Ia-3 Gd2O3(110) on Ia-3 Y2O3(110); r2SCAN+rVV10; work of separation: 3.05 J/m²; shortest distance across: 2.25 Å; interface dipole: -0.244 eV
cubic ScPdSb(110)/orthorhombic FeSe2(001); r2SCAN+rVV10; work of separation: 1.50 J/m²; shortest distance across: 2.51 Å; interface dipole: -0.701 eV
tetragonal AgAlTe2(110)/trigonal BaMg2P2(0001), coincidence cell 2; r2SCAN+rVV10; work of separation: 0.599 J/m²; shortest distance across: 2.36 Å; interface dipole: 1.33 eV
tetragonal Ta3B2(100)/hexagonal Ti2AlN(0001), coincidence cell 2; r2SCAN+rVV10; work of separation: 4.92 J/m²; shortest distance across: 2.11 Å; contact potential: -0.298 eV
tetragonal AgAuF4(100)/cubic Ge(100), coincidence cell 2; r2SCAN+rVV10; work of separation: 2.01 J/m²; shortest distance across: 1.77 Å; interface dipole: 1.64 eV
tetragonal Nb3B2(100)/monoclinic Y2SiO5(10-1), coincidence cell 2; r2SCAN+rVV10; shortest distance across: 2.15 Å; interface dipole: 0.769 eV
orthorhombic Na3AgO2(001)/tetragonal BaSrTi2O6(110) [perovskite (100)]; r2SCAN+rVV10; work of separation: 1.93 J/m²; shortest distance across: 2.01 Å; interface dipole: -4.28 eV
cubic V(100)/orthorhombic ZrSi2(010), coincidence cell 2; r2SCAN+rVV10; work of separation: 4.73 J/m²; shortest distance across: 2.38 Å; contact potential: -1.38 eV
Fm-3m Rb2S(111) on P63mc ZnO(10-10); r2SCAN+rVV10; work of separation: 0.667 J/m²; shortest distance across: 2.27 Å; interface dipole: -1.46 eV
Ga0.8125In0.1875N/Ga0.9375Al0.0625N heterojunction on GaN(10−10); HSE06 with spin–orbit coupling; electron barrier from the first layer into the second: 0.555 eV; theoretical first layer's gap: 2.48 eV; theoretical second layer's gap: 3.32 eV
P-3m1 PtTe2(0001) on P-62m SrAs(10-10); r2SCAN+rVV10; shortest distance across: 2.95 Å; interface dipole: 1.70 eV
Lu(SeO3)F (P21/m); r2SCAN+rVV10; net moment: 0.00 μB per atom
Fm-3m NbN(100) on I41/amd ThCl4(001); r2SCAN+rVV10 (remark: this method failed a lab check: work of separation); work of separation: 0.842 J/m²
cubic VFeSb(100) with a rhombohedral CuGaO2(01-12) overlayer; r2SCAN+rVV10 with HSE06 band edges; valence offset (film less substrate): -1.32 eV; conduction offset (film less substrate): -0.319 eV
cubic Co2FeAl(111)/rhombohedral SmSI(0001); r2SCAN+rVV10 (remark: this method failed a lab check: work of separation); work of separation: 0.516 J/m²
2D heterostructure antimonene/GaGeTe; r2SCAN+rVV10 with HSE06 band edges (remark: this method failed a lab check: barrier for holes); hole barrier from the lower sheet into the upper: -0.459 eV
GaSb/In0.375Ga0.625As0.8125Sb0.1875 on GaSb(001); HSE06 with spin–orbit coupling; electron barrier from the first layer into the second: -0.747 eV; hole barrier from the first layer into the second: 0.243 eV; theoretical first layer's gap: 0.589 eV; theoretical second layer's gap: 0.0851 eV
Y5Al2Bi2 (Cmce, #64); DFT (r2SCAN); largest atomic moment: 0.12 μB; magnetisation: 0.04 T; size of the spin polarisation at Fermi level: 41 %; lead of parallel spins over the best other order: 5 meV per magnetic atom
cubic TiRe(110)/rhombohedral LiTaO3(11-20); r2SCAN+rVV10; shortest distance across: 1.97 Å; interface dipole: 0.658 eV
Im-3m Ta(110) on R-3m Sb2Te2Se(0001); r2SCAN+rVV10; shortest distance across: 2.70 Å; interface dipole: 0.715 eV
Fm-3m NaBr(110) on I-42d CuGaS2(110); r2SCAN+rVV10; work of separation: 0.390 J/m²; shortest distance across: 2.51 Å; interface dipole: -1.51 eV
MoTe2 on ZrS2; r2SCAN+rVV10 with HSE06 band edges (remark: unreliable, as it has next to no gap); electron barrier from the lower sheet into the upper: 1.12 eV
cubic Rb2PbCl6(110) with a cubic InAs(110) overlayer; r2SCAN+rVV10 with HSE06 band edges; valence offset (film less substrate): 2.14 eV; conduction offset (film less substrate): 0.151 eV
monolayer arsenene on TiS2; r2SCAN+rVV10; unrelaxed work of separation: 0.251 J/m²; spacing: 3.34 Å; work function of the contact: 5.99 eV; change of vacuum level on adding the sheet: -0.440 eV
Ta(110) coating on TiN(001) (rock salt structure); r2SCAN+rVV10; work of separation: 2.78 J/m²; work of adhesion (at most twice the metal's surface energy): 2.78 J/m²; contact angle: 91.5 degrees; spacing: 1.60 Å
monoclinic Li3TaO4(001) with a tetragonal SrHBr(001) overlayer; r2SCAN+rVV10 with HSE06 band edges; valence offset (film less substrate): 1.59 eV; conduction offset (film less substrate): 0.211 eV
cubic Pd(100) on top of cubic Si(100); r2SCAN+rVV10 with HSE06 band edges (remark: this method failed a lab check: a barrier's change between two metals on one substrate); electron barrier: 0.686 eV; hole barrier: 0.430 eV [observed: Pd on Si: Schottky barrier for electrons = 0.77 eV (n-type Si), Schottky barrier for holes = 0.38 eV (p-type)]
trigonal Nd2O2S(0001)/hexagonal InGaO3(0001); r2SCAN+rVV10; work of separation: 1.18 J/m²; shortest distance across: 1.93 Å; interface dipole: -0.881 eV
Ir(001) coating on Y2O3(110) (bixbyite structure); r2SCAN+rVV10 with HSE06 band edges; electron barrier: 2.57 eV
tetragonal CoPt(100)/monoclinic PbTi3O7(100); r2SCAN+rVV10 (remark: this method failed a lab check: work of separation); work of separation: 1.19 J/m²
Pnma PdSi(111) on F-43m BP(110); r2SCAN+rVV10 (remark: this method failed a lab check: work of separation); work of separation: 2.42 J/m²
Fddd TiSi2(001) on P6422 TaSi2(0001); r2SCAN+rVV10; work of separation: 5.02 J/m²; shortest distance across: 2.52 Å; contact potential: -0.610 eV